{"formula": "H-passivated Si(111) (one H per top Si) after 5.2 per nm² of H-to-F exchange", "case": "one impact of a neutral 25 eV Ar atom, θ = 0°, impact point 0.1 Å from the uppermost Si atom, impact parameter 0.10 Å to an H at +1.5 Å and 0.10 Å to an Si at 0 Å relative to the top, T_s = 0 K", "xc": "r2SCAN molecular dynamics", "remark": "one trajectory, not a mean", "final kinetic energy E_k of the atoms left behind after a 371 fs simulation [eV]": 1.70, "ΔPE at the last time step (371 fs) [eV]": 11.44, "energy dissipated by the damping representing the surrounding solid by the end of the 371 fs run [eV]": 4.94}